Simulation summary

With HSE06, we obtain for an O vacancy near the interface of nitrided SiO2 on 4H-SiC(11-20) (2-coordinated site (all Si) in amorphous SiO2, 4.6 Å away from interface 1) (remark: one site in one model) a total spin moment in charge state +2 of 0.00 Bohr magnetons and a shortest distance between Si atoms on opposite sides of the vacancy, charge state +2 of 5.29 angstrom.